Calculated properties

| compound | symmetry | functional | result |
|---|---|---|---|
| MnPtAg | I4mm | OFR2 | electronic density of states near the Fermi level (within about 0.2 eV) 0.453 states/eV per atom; average Fermi velocity 5.191 10⁵ m/s; spin polarization ratio near the Fermi energy -24.78 %; maximum local spin moment 3.846 μB |
| orthorhombic TaPt | Cmcm | TM | electronic density of states near the Fermi level (within about 0.2 eV) 0.924 states/eV per atom; average Fermi velocity 3.536 10⁵ m/s |